DFT results

GGA-PBEsol predicts that Bi6Se5 [C2/m] has an average of the 5 shortest interatomic distances from the Bi site of 3.057 angstrom.